Simulation summary

one-shot HSE06 on r2SCAN+rVV10 orbitals and geometries predicts that a free-standing (101) slab of tetragonal (P42/nmc) HfO2 with 6 cation layers (indexed on a 3.6 × 3.6 × 5.2 Å cell, bare, doped with 1 Ta for Hf and 1 N for O per 45 Å² cell, dopants in the middle layers) (remark: not checked against measurements; the doped film is only metastable) has a solution energy (taking up monoclinic TaON and giving off monoclinic HfO2) of 0.663 eV per Ta.